| Compound | Space group | Functional | Result |
|---|---|---|---|
| LuTiO₃Br | No. 12 | r²SCAN | electron occupation of the 5d subshell per lutetium atom 1.2; occupied Lu 5d band centre relative to the VBM -2.64 eV; electron occupation of the 4f subshell per lutetium atom 14; occupied Lu 4f band centre relative to the VBM -2.33 eV; electron occupation of the 3d subshell per titanium atom 1.9; occupied Ti 3d band centre relative to the VBM -3.37 eV |
| Na₃Mg₂PaTe₆ | No. 12 | r2SCAN+rVV10 | occupied Te 5p band centre relative to the VBM -1.54 eV |
| CaRu₂SiP | No. 107 | r²SCAN | CIELAB lightness L* 74; a* value -4; b* 7; chroma (C*ab) 8 |
| FrNbTe₃ | No. 186 | r2SCAN+rVV10 | density 6.34 g/cc |
| Na₂Ag₂HgCl₆ | No. 12 | r2SCAN+rVV10 | electron effective mass along an axis tilted 6 degrees from [101] 0.46 m0; electron effective mass along an axis tilted 7 degrees from [101̄] 0.58 m0; conduction-band effective mass along b 0.59 m0 |
| Sc5Se4S | I4/m | r²SCAN | R(450 nm) 11 %; R(550 nm) 39 %; R(633 nm) 59 %; R(650 nm) 61 % |
| TiCuP₂ | No. 129 | r²SCAN | average QTAIM atomic volume of Ti 9.5 Å^3; average QTAIM atomic volume of Cu 10.9 Å^3; average QTAIM atomic volume of P 16.9 Å^3 |
| Sr₂Au₃ZnSb₄ | No. 115 | r2SCAN+rVV10 | mean interband ε″ (800–2500 nm) 14 |